Simulation summary

ZrO2 with the monoclinic P21/c structure, Mg acceptors on 3.12% of the cation sublattice, O-site vacancies (1.56%) providing charge compensation (clamped to the polar phase's (001) plane at 0% biaxial strain, in its own lowest orientation, one quasi-random Zr31MgO63 cell) was studied in r2SCAN+rVV10, where its mean Z* of Mg equals 2.28 e, its mean Z* of Zr equals 5.26 e and its mean Z* of O equals -2.62 e.

polar Pca2₁ HfO2 containing Mg on 3.12% of cation sites together with compensating O-site vacancies on 1.56% of O sites ((001) film at -3% biaxial strain, one quasi-random Hf31MgO63 cell) was studied in r2SCAN+rVV10, where its mean Z* of Mg equals 2.25 e, its mean Z* of Hf equals 5.18 e and its mean Z* of O equals -2.58 e.